Computed values

H-covered Ge(110) with one adatom bound to each topmost Ge, etch step (*Ge)(*GeH)2Ge(OCH3) + HCl(g) → (*Ge)(*GeH)GeCl(OCH3) + *GeH2 (HCl breaking the Ge-Ge chain bond), in-plane cell area of 1.36 nm² | HSE06-D3(BJ)//r2SCAN+rVV10 with a ωB97M-V cluster correction (remark: not checked against measurements) | adsorption energy before reaction (negative if bound): -0.29 eV | reaction energy (from the separated reactants to the product): 0.50 eV
α-cristobalite SiO2(101) surface with 4.9 single silanol groups/nm², reaction O-SiF3* + H2O → O-SiF2(OH)* + HF (co-reactant's ligand exchange; following O-H* + SiF4 → O-SiF3* + HF; the grafted Si is bonded to one O of the surface), simulation cell of area 1.63 nm² | HSE06-D3(BJ)//r2SCAN+rVV10 with a CCSD(T) cluster correction (remark: not checked against measurements) | adsorption energy before reaction (negative if bound): -0.73 eV | reaction energy (from the separated reactants to the separated products): 0.15 eV | reaction energy (from the separated reactants to the adsorbed products, before desorption): -0.46 eV | desorption energy of the gaseous product: 0.61 eV
bare a-HfO2 slab, ligand transfer O* + MoF6 → O-MoF5* + F*, which hands F to a top Hf atom (originally bonded to 5 O), cell area 1.19 nm² | RPBE//r2SCAN+rVV10 (remark: not checked against measurements; one patch of a glass that a learned potential made) | adsorption energy before reaction (negative if bound): -1.25 eV | reaction energy (from the separated reactants to the product): -1.78 eV | reaction energy (from the separated reactants to the product, at the best site found): -1.81 eV
otherwise H-covered 3C-SiC(001)-2×1, reaction SiCl2(g) + CH3* → CH2(SiHCl2)* (insertion in a surface bond) at a surface Si atom, a neighbouring Si bears H, 1.52 nm² cell | HSE06-D3(BJ)//r2SCAN+rVV10 (remark: not checked against measurements) | adsorption energy before reaction (negative if bound): -0.65 eV | reaction energy (from the separated reactants to the product): -2.00 eV
otherwise H-covered Si(001)-2×1 with rebonded SB steps, reaction SiH2Br2(g) → SiH2Br* + Br* (dissociative adsorption) at two neighbouring rebonded atoms at a step's foot (bare Si and bare Si), 4.73 nm² cell | HSE06-D3(BJ)//r2SCAN+rVV10 (remark: not checked against measurements) | adsorption energy before reaction (negative if bound): -0.64 eV | reaction energy (from the separated reactants to the product): -2.96 eV
a-Si3N4 (4.3 F nm⁻², 4.3 NH nm⁻²), etch step (*N)3SiF + H(g) → (*N)2SiHF + *N• (H• breaking the Si-N back bond, from the Si side), r(Si–F) 1.58 Å, r(Si–N) 1.73, 1.77 and 1.80 Å in the initial state, scission of the 1.80 Å bond, 1.16 nm² cell | r2SCAN+rVV10 (remark: not checked against measurements; one patch of a glass that a learned potential made; one site of one small amorphous model; the surface is metastable, as it has a lower form) | adsorption energy before reaction (negative if bound): -0.17 eV
diamond(100)-(2×1), with one F on each dimer atom, etch step F(g) → F (on the site's own C), with the surface's C-C parted (the first reaction of F• near the C-C back bond of (*C)2(*CF)CF), 1.01 nm² cell | HSE06-D3(BJ)//r2SCAN+rVV10 (remark: not checked against measurements) | adsorption energy before reaction (negative if bound): -0.02 eV | reaction energy (from the separated reactants to the product): 1.50 eV
α-Al2O3(0001), hydroxylated, 15.3 bridging OH groups/nm², reaction O-H* + Ta(NtBu)(NEt2)3 → O-Ta(NtBu)(NEt2)2* + HNEt2 (first ligand exchange), surface supercell of 1.37 nm² | HSE06-D3(BJ)//r2SCAN+rVV10 (remark: not checked against measurements) | adsorption energy before reaction (negative if bound): -1.44 eV | reaction energy (from the separated reactants to the separated products): -1.14 eV | reaction energy (from the separated reactants to the separated products, at the best site found): -2.08 eV | reaction energy (from the separated reactants to the adsorbed products, before desorption): -0.44 eV
Si0.5Ge0.5(100)-(2×1) surface, each dimer atom capped by one H, etch step (*Si)2(*SiH)GeF + HF(g) → (*Si)2GeF2 + *SiH2 (HF breaking the Ge-Si dimer bond), 1.22 nm² cell, Ge site starting with one 1.76 Å bond to F and 2.40, 2.41 and 2.45 Å bonds to Si | rev-vdW-DF2//r2SCAN+rVV10 (remark: not checked against measurements; one random arrangement of the alloy) | adsorption energy before reaction (negative if bound): -0.51 eV
clean InN(0001)-(2×2) surface with In adatoms, reaction C3H8(g) → CH(CH3)2* + H* (dissociative adsorption; CH(CH3)2 goes to the In adatom and H to the In rest atom) at an adatom and the nearest rest atom (bare In and bare In), surface supercell of 1.30 nm² | HSE06-D3(BJ)//r2SCAN+rVV10 (remark: not checked against measurements; its electronic state is in doubt; the path was followed in a higher electronic state; the surface has already gained unpaired spins) | adsorption energy before reaction (negative if bound): -0.54 eV
bare InP film surface, (110) orientation, reaction MeOH → OMe* + H* (dissociative adsorption), surface supercell of 1.47 nm² | RPBE//r2SCAN+rVV10 (remark: not checked against measurements) | adsorption energy before reaction (negative if bound): -0.41 eV | reaction energy (from the separated reactants to the product): 0.06 eV
clean InAs(001)-(2×4)β2, reaction Al(CH3)3(g) → Al(CH3)2* + CH3* (dissociative adsorption) at the two atoms of one dimer (bare As and bare As), at a top dimer, A_cell = 2.96 nm² | HSE06-D3(BJ)//r2SCAN+rVV10 (remark: not checked against measurements) | adsorption energy before reaction (negative if bound): -1.16 eV | reaction energy (from the separated reactants to the product): -0.28 eV | reaction energy (from the separated reactants to the product, at the best site found): -0.90 eV